Simulation summary

At the PET-OMat-S (machine-learned potential) level, the Ta_{Hf} defect in cubic Laves phase HfV2 (1/8 substitution) shows a substitution energy of -0.35 eV.